Q: What does r²SCAN+SOC give for rhombohedral Zr$_4$C$_3$P (R$\bar{3}$m, no. 166)?
A: The N(E) within ~0.2 eV of E$_F$ is 0.151 states/eV per atom.